DFT results

optB88-vdW run on orthorhombic Sr2PbS3 (Immm) (remark: doubtful: it includes the strain energy of another functional's geometry) finished: formation energy per atom = -1.87 eV atom⁻¹